LDA+SOC predicts that cubic IrRh3 (Pm-3m) (uniaxially strained by +1.5% along [001]) has an electronic density of states near the Fermi level (within about 0.2 eV) of 1.267 states/eV per atom and an average band velocity magnitude at EF of 4.789 10⁵ m/s.
PBEsol predicts that cubic Ag7Ir (Fm-3m) (biaxially strained by +1.5% in the (001) plane) (remark: without LO-TO splitting) has a highest Γ-point phonon frequency of 192 1/cm.
Experimentally, unstrained ZrSe3 (ZrSe3 type, P21/m) has an optical gap of 1.25 eV. HSE06+D3(BJ) gives monoclinic ZrSe3 (P2_1/m) (uniaxially strained by +2% along [010]) a theoretical Eg of 0.83 eV.
PBEsol gives Al3PAs2 (I-4m2) (-0.8% biaxial strain in the (110) plane) a mean atomic volume of 21.9 Å^3/atom.
PET-OMAD-S (machine-learned potential) gives orthorhombic ordered InP0.6Sb0.4 (Imm2) a mean atomic volume of 28.7 Å^3/atom.
HSE06 predicts that cubic AgAuNi2 (Fm-3m) (remark: doubtful: the run may have ended in a false, metastable or unconverged electronic or spin state) has a lowest zone-center optical phonon frequency (negative if imaginary) of 158.9 1/cm.
r2SCAN gives tetragonal MnCuYGe2 (I-4m2) (uniaxially strained by +1.5% along [110]) an electronic density of states near the Fermi level (within about 0.2 eV) of 0.400 states/eV per atom, a spin polarization near EF of -36.02 %, a maximum local spin moment of 3.659 μB, a strain energy Es of 1.519 meV per atom and a uniaxial stress (+ tensile, − compressive) of 1.872 GPa.
HSE06 predicts that orthorhombic Zn3CdSeS3 (Amm2) has a max. Γ phonon freq. (computed cell) of 310.3 1/cm.
r2SCAN predicts that rhombohedral Zn2HgMg2Te5 (R3m) (remark: without LO-TO splitting) has a highest Γ-point phonon frequency of 284 1/cm.
PET-OMat-S+D3(BJ) (machine-learned potential) gives trigonal TeAsBr (P3m1) a lowest zone-center optical phonon frequency (negative if imaginary) of 77.87 1/cm, an average κL at 300 K of 2.844 W m⁻¹ K⁻¹, a phonon thermal conductivity κph in the plane normal to c at 300 K of 3.902 W m⁻¹ K⁻¹, a lattice thermal conductivity in the c direction at 300 K of 0.729 W m⁻¹ K⁻¹ and an isotropic average of the lattice thermal conductivity tensor at 300 K in the absence of isotopic disorder of 2.864 W m⁻¹ K⁻¹.
HSE06+BSE predicts that monoclinic NbLaBa2O6 (C2/m) (remark: doubtful) has a binding energy E_bind of the lowest momentum-direct exciton of 0.644 eV and a n(589 nm) with excitonic effects of 2.234.
PBEsol gives orthorhombic B3N2P (Imm2) (biaxially strained by -0.5% in the (100) plane) a mean atomic volume of 7.6 Å^3/atom.
PET-OMat-S (machine-learned potential) gives tetragonal MnSi4 (I4/mmm) a mean atomic volume of 14.8 Å^3/atom.
r²SCAN+D4 gives tetragonal Cu2BeSiS4 (I-42m) (biaxially strained by +1% in the (100) plane) a lowest zone-center optical phonon frequency (negative if imaginary) of 110.0 1/cm, an ε∞ (isotropic average) of 6.598 and a long-wavelength index of refraction (isotropic average) of 2.569.
HISS gives triclinic Mo2W (P-1) (biaxially strained by +3% in the (010) plane) a theoretical Eg of 0.00 eV.
PBEsol predicts that Zr2FeHg (P4/mmm) has an E_form of -0.24 eV atom⁻¹.
r²SCAN+rVV10 gives LaNi2Si (Pmmn) an E_form of -0.64 eV atom⁻¹.
r²SCAN+rVV10 gives trigonal Li2SrS2 (P-3m1) a theoretical Eg of 3.60 eV.
LDA predicts that Ba2CaWO6 (C2/m) (+1% uniaxial strain along [001]) has a strain energy Es of 0.706 meV per atom and a uniaxial stress (+ tensile, − compressive) of 1.742 GPa.
HSE06 gives rhombohedral HgMg4STe4 (R3m) a mean atomic volume of 31.7 Å^3/atom.
r²SCAN+rVV10 predicts that cubic Sn7C (P-43m) (+1.5% shear, axes [001] and [110]) has a theoretical Eg of 0.00 eV.
vdW-DF gives cubic AlAuYLi (F-43m) a mean atomic volume of 19.3 Å^3/atom.
r2SCAN gives tetragonal AlCu2Ni (P4/mmm) a room-temperature resistivity of 6.9 μΩ cm.
PET-OMat-S (machine-learned potential) gives orthorhombic Ga2IrSc (Cmcm) an incompressibility of 117 GPa.